{"formula": "As on Ga's site near the interface of Al2O3 on cation-terminated In0.5Ga0.5As(001)", "case": "3.1 Å into the In0.5Ga0.5As from interface 1, the upper cation-terminated (001) face of In0.5Ga0.5As against Al2O3", "xc": "TASK", "remark": "one site in one model; shallow levels aren't counted; the defect moves or rebonds away from this site", "stable charge state q at E_F = E_V (In0.5Ga0.5As) [e]": 2, "stable charge state for the Fermi level at the In0.5Ga0.5As conduction band minimum [e]": 0.00}
{"formula": "HCOOH* → CHOH* + O* on Ir(111) precovered with 2.9 CH2CHCH2/nm²", "case": "simulation cell of 1.03 nm² in the surface plane", "xc": "rev-vdW-DF2", "length of the breaking O-C bond in the transition state [Å]": 2.09, "ν_imag of the transition state (magnitude, slab frozen) [1/cm]": 297, "net Bader charge of the adsorbate at the transition state [e]": -0.66, "ΔZPE‡ (forward) [eV]": -0.02}
{"formula": "CdMg3Te4", "sg": "No. 215", "case": "substitutional Er impurity at the Cd site, alloy with ordered site occupancies", "xc": "DD-RSH-CAM", "remark": "this method missed its lab check", "highest stable charge state [e]": 1, "lowest stable defect charge state [e]": -1}
{"formula": "bare Mo(110)", "case": "band of the C-H stretch of CH bonded to two C and Mo (one mode per cell) at the reacting site after the step RuCp2 → Ru(C5H5)* + C5H5*, 1.1 nm² cell", "xc": "r²SCAN+rVV10", "remark": "the product may have lower forms", "average length of the stretching bonds [Å]": 1.082, "Cartesian force constant of the bonded pair projected onto the bond axis [eV/Å²]": 33.4}
{"formula": "reaction in which H2O2 in water oxidizes the silicon–germanium bond of the SiGe model cluster Si(GeH3)(OH)F-GeH3", "case": "3 additional explicit water molecules, 1 M etchant, stepwise oxidation", "xc": "ωB97M-V/C-PCM//B3LYP-D4", "remark": "this method missed its lab check", "G(reactant complex) − G(separated reactants) at 25 °C [kJ mol⁻¹]": 32.5, "Gibbs free energy change for forming the intermediate adduct from the separated reactants at 25 °C [kJ mol⁻¹]": 55.3, "relative Gibbs energy of TS2 at 25 °C (forming Ge–O, breaking Si–Ge and O–O, transferring H, separated reactants = 0) [kJ mol⁻¹]": 84.0, "product-complex free energy at 25 °C, referenced to the free reactants [kJ mol⁻¹]": -447.3}
{"formula": "fluorinated wurtzite ZnO(10-10) with 11.9 F per nm²", "case": "Br atom (bonded to 2 Zn of the surface; accepting an H bond from O) of reacted HBr (split into Br (on Zn) and H (on O)), surface concentration Γ = 0.75 nm⁻²", "xc": "HSE06 ΔSCF on r²SCAN+rVV10 geometries", "remark": "its lab check passed, but had no case like this; the surface is metastable, as it has a lower form; other products may be lower", "Br 3d5/2 binding energy (referenced to the vacuum level of the adsorbate-free surface, calibrated to one measured line) [eV]": 75.51}
{"formula": "Rh(111) slab, initially bare, with N surface coverage of 8.0 atoms per square nanometre", "case": "lateral cell area of 0.75 nm²", "xc": "r²SCAN+rVV10", "remark": "r2SCAN+rVV10's magnetism here may be an artefact", "back-bond scission count per cell": 0}
{"formula": "gas-phase reaction e + Fe(CO)4(PF3) → PF3⁺ + Fe(CO)4 + 2e", "xc": "r²SCAN-D4//ωB97X-D3(BJ)", "remark": "not checked against measurements; the double hybrid and the other functionals disagree; a ground state's spin is unsure", "thermodynamic threshold energy at 0 K [eV]": 12.80}
{"formula": "RhSi", "sg": "Pnma", "case": "Na migration by the vacancy mechanism, on Si's site, paired with a vacancy of Si, axes b < a < c, rich limits set by the pure elements or spontaneous vacancies, ignoring other compounds", "xc": "RPBE on r²SCAN geometries", "remark": "the same calculation in r2SCAN missed its lab check; diffusion in real samples may be far faster", "diffusion activation energy at the equilibrium vacancy concentration under Rh-rich conditions [eV]": 1.83, "diffusion activation energy at the equilibrium vacancy concentration under Si-rich conditions [eV]": 3.41}
{"formula": "nickel", "sg": "No. 225", "case": "freestanding 1.2 nm thick membrane with (111) surface orientation, made, conduction along [10-1] at 300 K, 6 atomic planes thick", "xc": "r²SCAN on rescaled PBEsol geometries", "remark": "not checked against measurements", "ballistic Landauer conductance per unit width at μ − E_F = -0.2 eV [G₀/nm]": 22.7, "ballistic Landauer conductance per unit width at μ − E_F = -0.1 eV [G₀/nm]": 23.1, "ballistic Landauer conductance per unit width at μ − E_F = +0.1 eV [G₀/nm]": 23.9, "ballistic Landauer conductance per unit width at μ − E_F = +0.2 eV [G₀/nm]": 25.0}
{"formula": "the intermediate in the aqueous cleavage of the Ti-O bond of Ti(OSiH3)2(OH)-OSiH3 (a cluster model of a silicate of Ti) by HCl", "case": "3 further explicit waters, etchant at 1 mol/L, its parts already together, a path on which the metal first binds the new group; at this point: with the bond whole and a new group other than water on the metal", "xc": "ωB97M-V/SMD//B3LYP-D4", "Wiberg index of the scissile Ti–O bond to the leaving group": 0.29, "IAO net charge q(Ti) of the central atom [e]": 1.39, "IAO-derived partial atomic charge on the O being displaced [e]": -0.86, "Wiberg bond index of the newly formed Ti–Cl bond": 0.51}
{"formula": "α-aluminum oxide", "sg": "No. 167", "case": "substitutional Bi impurity at the Al site, charge +1, spin 1/2, about C3 symmetry, nucleus: Al with 6 O at 1.84 to 1.98 Å, 3.23 Å from the atom with the most spin, mean of 3 alike", "xc": "DFT-HSE06", "remark": "the isotropic part lacks core polarization", "²⁷Al isotropic hyperfine coupling constant [MHz]": -4.92, "²⁷Al anisotropic hyperfine constant b (A∥ = a + 2b) [MHz]": 0.42}